DFT results

Compound, Case, Method, Remark, Result
a free-standing (001) film of 6 cation layers cut from polar orthorhombic (Pca21) HfO2, "polar axis c, in-plane lattice relaxed, with areas as cut, bare, faces named by its polarization as cut", LDA on r²SCAN+rVV10 geometries, "not checked against measurements; the film left that phase as it relaxed, and what it became depends on the search", slab energy in excess of the bulk crystal divided by the total area of both surfaces 1.590 J m⁻²; energy above the bulk monoclinic (P21/c) polymorph 482.0 meV per cation; vacuum level step across the film (positive-polarization side minus negative-polarization side) 0.00 eV
free-standing (111) slab of polar orthorhombic (Pca21) Hf0.5Zr0.5O2 with 5 cation layers, "polarization along the c axis, alternating Hf/Zr layers, OH⁻ added to the positive side and H⁺ to the negative side, 2 of each per 45 Å² surface cell", PBEsol on r²SCAN+rVV10 geometries, not checked against measurements; includes the effect of the field from its faces' net charge; it may have no barrier to the lower form; only metastable, "surface excess energy per unit area relative to the parent crystal and gaseous H2O at 0 K, averaged over both sides 0.750 J m⁻²; total energy referenced to the bulk monoclinic (P21/c) crystal and isolated H2O molecules at T = 0 K 267.7 meV per cation; reaction energy relative to the bare film per pair of charges added to the surfaces, with uptake of H2O (negative if favorable) -1.700 eV"
isolated slab with 6 metal-atom layers built from bulk P42/nmc ZrO2 in the (001) orientation, "indices for (a, b, c) = (3.6, 3.6, 5.2) Å, 3 H2O(ads) per 26 Å² on each side", LDA on r²SCAN+rVV10 geometries, "not checked against measurements; the film left that phase as it relaxed, and what it became depends on the search", "surface excess energy per unit area relative to the parent crystal and gaseous H2O at 0 K, averaged over both sides -1.026 J m⁻²; total energy referenced to the bulk monoclinic (P21/c) crystal and isolated H2O molecules at T = 0 K -221.2 meV per cation"